Calculated properties

HSE06 gives Pd$_5$Au(100) [Cmmm, #65] (d$_{slab}$ = 7.8 Å) a work function of 5.2 eV. r2SCAN+rVV10+SOC predicts that MgYAl$_4$(10$\bar{1}$0) [P$\bar{3}$m1, #164] (d$_{slab}$ = 9.5 Å) has a work function of 3.5 eV. HSE06 gives the (11-20) surface of Sc2SbTe [P63/mmc] (6.1 Å film) a work function of 3.8 eV. r2SCAN gives Sc$_2$MoMn(110) [P4mm, #99] (d$_{slab}$ = 6.4 Å) a work function of 3.6 eV.